According to DFT (PBEsol), a neutral Se vacancy (next to 3 Cu and 1 Ti) in TiCu6GeSe8 in I-4m2 (32-atom cell) has an average nearest-neighbor outward relaxation at the defect site of 0.815 angstrom and a displacement d$_{max}$ of the most displaced host atom of 1.816 angstrom. At the r2SCAN meta-GGA level, neutral $\mathrm{V_{Nb}}$ in PdNbGe in P$\bar{6}$2m (periodic cell with 27 atoms) shows an average nearest-neighbor outward relaxation at the defect site of -0.025 angstrom and a displacement d$_{max}$ of the most displaced host atom of 0.131 angstrom. At the r2SCAN meta-GGA level, a neutral vacancy on the O sublattice (6-fold site) in MgCuO2 in Cmme, orthorhombic (periodic cell with 32 atoms) shows an average nearest-neighbor outward relaxation at the defect site of 0.026 angstrom and a displacement d$_{max}$ of the most displaced host atom of 0.125 angstrom. According to r2SCAN meta-GGA, neutral $\mathrm{V_{Cl}}$ in PbCs$_2$Cl$_6$ in P$\bar{3}$ (periodic cell with 27 atoms) has an average nearest-neighbor outward relaxation at the defect site of 0.181 angstrom and a displacement d$_{max}$ of the most displaced host atom of 0.264 angstrom. At the r2SCAN meta-GGA level, neutral $\mathrm{V_{P}}$ (next to 3 Al and 1 Ga) in Al$_2$GaP$_3$ in P3m1 (periodic cell with 24 atoms) shows an average nearest-neighbor outward relaxation at the defect site of -0.122 angstrom and a displacement d$_{max}$ of the most displaced host atom of 0.425 angstrom. At the r2SCAN meta-GGA level, a neutral C vacancy (site 2 of 2) in CaCO3-IIIb in P-1 (40-atom cell) shows an average nearest-neighbor outward relaxation at the defect site of -0.351 angstrom and a displacement d$_{max}$ of the most displaced host atom of 1.064 angstrom. According to r2SCAN meta-GGA, a neutral C vacancy (site 6 of 7) in Si5C7 in Pm (24-atom cell) has an average nearest-neighbor outward relaxation at the defect site of 0.191 angstrom and a displacement d$_{max}$ of the most displaced host atom of 0.640 angstrom. At the r2SCAN meta-GGA level, a neutral H vacancy in H2MnSeO5 in C2/c (36-atom cell) (remark: not the ground state) shows an average nearest-neighbor outward relaxation at the defect site of 0.325 angstrom and a displacement d$_{max}$ of the most displaced host atom of 0.429 angstrom. At the r2SCAN meta-GGA level, neutral $\mathrm{Sb_{Se}}$ (site 2 of 2) in SnLa$_4$SbSe$_2$ in P2/m (periodic cell with 32 atoms) shows an average nearest-neighbor outward relaxation at the defect site of 0.038 angstrom and a displacement d$_{max}$ of the most displaced host atom of 0.045 angstrom. According to r2SCAN meta-GGA, neutral $\mathrm{Ru_{Ir}}$ in ordered W$_{0.5}$Mo$_{0.5}$Ru$_2$Ir in Amm2 (periodic cell with 32 atoms) has an average nearest-neighbor outward relaxation at the defect site of -0.006 angstrom and a displacement d$_{max}$ of the most displaced host atom of 0.015 angstrom. According to r2SCAN meta-GGA, neutral $\mathrm{V_{O}}$ (site 2 of 2) in ScMg$_2$SbO$_6$ in R3 (periodic cell with 40 atoms) has an average nearest-neighbor outward relaxation at the defect site of 0.057 angstrom and a displacement d$_{max}$ of the most displaced host atom of 0.237 angstrom. According to HSE06 hybrid DFT, neutral $\mathrm{Y_{Lu}}$ in LuYLa$_2$O$_6$ in P2$_1$/c (periodic cell with 40 atoms) has an average nearest-neighbor outward relaxation at the defect site of 0.024 angstrom and a displacement d$_{max}$ of the most displaced host atom of 0.032 angstrom. According to r2SCAN meta-GGA, neutral $\mathrm{V_{N}}$ (site 6 of 6) in Mo$_2$W$_3$TaN$_6$ in P3m1 (periodic cell with 48 atoms) has an average nearest-neighbor outward relaxation at the defect site of -0.154 angstrom and a displacement d$_{max}$ of the most displaced host atom of 0.179 angstrom. According to r2SCAN meta-GGA, neutral $\mathrm{V_{Sn}}$ in full-Heusler SnRu$_2$Zr (periodic cell with 32 atoms) has an average nearest-neighbor outward relaxation at the defect site of 0.026 angstrom and a displacement d$_{max}$ of the most displaced host atom of 0.067 angstrom. At the r2SCAN meta-GGA level, neutral $\mathrm{V_{Au}}$ (10-fold site) in Sn$_3$Au$_8$Ca$_3$ in P$\bar{1}$ (periodic cell with 28 atoms) shows an average nearest-neighbor outward relaxation at the defect site of -0.032 angstrom and a displacement d$_{max}$ of the most displaced host atom of 0.294 angstrom. At the r2SCAN meta-GGA level, neutral $\mathrm{v_{V}}$ in Rh$_2$IrV in P4/mmm (periodic cell with 32 atoms) shows an average nearest-neighbor outward relaxation at the defect site of 0.009 angstrom and a displacement d$_{max}$ of the most displaced host atom of 0.037 angstrom.